Simulation summary

Formula & Space group & Case & Method & Remark & Result \\
\hline
MoO$_{3}$ & - & 2D form & PBE & doubtful & calculated energy band gap 1.9 eV \\
tetragonal KLi$_{3}$H$_{8}$N$_{4}$ & I-4, No. 82 & - & PET-OMAD-S (machine-learned potential) & - & mean atomic volume 10 A^3/atom \\
rocksalt GeC & - & under biaxial strain of -1.5% in the (001) plane & PET-OMat-S (machine-learned potential) & - & energy difference ΔE with respect to the unstrained lattice 5.502 meV per atom; ⟨σ$_{∥}$⟩ (tension positive) -5.538 GPa \\
orthorhombic NbW$_{3}$S$_{8}$ & Pmm2, No. 25 & under biaxial strain of +1% in the (010) plane & GFN1-xTB (tight binding) & - & mean atomic volume 17 A^3/atom \\
monoclinic PbGe$_{2}$SiO$_{8}$ & C2, No. 5 & ε_[100] = +0.5%, uniaxial & PBE & - & electron band mass 0.69 m_e \\
ScInN2 & P4/mmm & -1% uniaxial strain along [100] & PBE & - & calculated minimum direct energy gap 0.917 eV \\
hexagonal NbVN$_{2}$ & P-6m2, No. 187 & - & PBEsol & - & electronic density of states near the Fermi level (within about 0.4 eV) 0.330 states/eV per atom \\
tetragonal ZrTi$_{3}$NbN$_{5}$ & I4mm, No. 107 & under biaxial strain of +2.4% in the (001) plane & r2SCAN & - & lattice strain Δd/d$_{0}$ of the (001) planes -1.088 % \\
zinc-blende AlP & F-43m & - & GFN1-xTB (tight binding) & - & mean atomic volume 21 A^3/atom \\
hexagonal Co$_{3}$Ag & P-6m2, No. 187 & - & EAM (force field) & without LO-TO splitting & maximum zone-center phonon frequency (no LO-TO splitting) 296 cm^-1 \\
W2CO & Cc & at 4 GPa & PBE & - & calculated energy band gap 0.0 eV \\
trigonal ordered InP$_{0.5}$Sb$_{0.5}$ & P3m1, No. 156 & under biaxial strain of -2.4% in the (10-10) plane & PBEsol & - & electronic density of states near the Fermi level (within about 0.2 eV) 0.049 states/eV per atom; energy difference ΔE with respect to the unstrained lattice 11.33 meV per atom; ⟨σ$_{∥}$⟩ (tension positive) -2.386 GPa \\
hexagonal ordered Ge$_{0.75}$Si$_{0.25}$ & P-6m2, No. 187 & ε_[0001] = -3%, uniaxial & Tersoff (force field) & - & energy difference ΔE with respect to the unstrained lattice 10.30 meV per atom; applied uniaxial stress (σ > 0 for tension) -4.975 GPa \\
orthorhombic B$_{3}$N$_{2}$P & Imm2, No. 44 & - & r2SCAN & - & unit-cell parameter a 2.788 angstrom; b-axis length 8.422 angstrom; lattice constant c 3.948 angstrom; crystallographic density D$_{x}$ 3.276 g/cc; nearest-neighbor distance averaged over all atoms 1.643 angstrom; smallest first-neighbour distance of nitrogen 1.596 angstrom \\
tetragonal HfNbNi$_{2}$ & P4/mmm, No. 123 & - & r2SCAN & - & density of states at the Fermi level 1.008 states/eV per atom \\
hexagonal Ru$_{3}$Ni & P-6m2, No. 187 & - & r2SCAN & - & formation energy per atom 0.1 eV per atom \\